DFT results

cubic Y2O3 in Ia-3, Au substituting for Y (site 1 of 2), 1 in 16 / DFT-HSE06 / theoretical energy gap between occupied and unoccupied states 2.261 eV / M_tot per cell 2 Bohr magnetons / maximum spin magnetic moment on a single atom 0.883 Bohr magnetons
HCuTlSO5 in #11 / DFT-PBEsol (remark: doubtful: two programs disagree under PBEsol) / theoretical energy gap between occupied and unoccupied states 0.550 eV
Cu2CdSnTe4 in I-42m / r²SCAN+rVV10 / theoretical energy gap between occupied and unoccupied states 0.190 eV
InAl3As2Sb2 in #35, neutral vacancy on the In sublattice, 32-atom cell / DFT-PBEsol / theoretical energy gap between occupied and unoccupied states 0.000 eV
Mo4SSe5Te2 in #1, neutral vacancy on the Mo sublattice (site 2 of 4), 24-atom cell / r²SCAN+rVV10 / theoretical energy gap between occupied and unoccupied states 0.000 eV
Ge in P43212, W substituting for Ge (site 1 of 2), 1 in 48 / DFT (LDA) (remark: doubtful: the moment doesn't fit the electron count, so bands are partly filled on this k-mesh) / theoretical energy gap between occupied and unoccupied states 0.000 eV
RbMo3S3 in #176, substitutional K impurity at the Rb site, 1 in 4 / DFT-HSE06 (remark: doubtful: the cell isn't fully relaxed) / theoretical energy gap between occupied and unoccupied states 0.127 eV
In2PAs in #31, substitutional Ge impurity at the In site (next to 4 As), 1 in 16 / PBEsol+D3(BJ) (remark: doubtful: the moment doesn't fit the electron count, so bands are partly filled on this k-mesh) / theoretical energy gap between occupied and unoccupied states 0.000 eV
In2Al2PAs3 in #115, substitutional Sn impurity at the P site, 1 in 4 / PBEsol+D3(BJ) / theoretical energy gap between occupied and unoccupied states 0.000 eV
chalcopyrite CuGaSe2, substitutional Ta impurity at the Ga site, 1 in 10 / DD-r²SCANH / theoretical energy gap between occupied and unoccupied states 0.732 eV / M_tot per cell 2 Bohr magnetons / maximum spin magnetic moment on a single atom 1.159 Bohr magnetons
Cd2Zn3O5 in #166 / vdW-DF3-opt1 / theoretical energy gap between occupied and unoccupied states 0.074 eV
hexagonal WSi2 in P6222, As substituting for Si, 16.7% As / DFT-HSE06 / theoretical energy gap between occupied and unoccupied states 0.000 eV